DFT results

ordered Hf₀.₅Ti₀.₅Se₂ (#10); r2SCAN+D3(BJ); a: 6.112 Å; b-axis length: 3.653 Å; c-axis lattice parameter: 6.328 Å
ScInSe₂ (#166); DFT-r2SCAN; volume per atom: 26 Å3/atom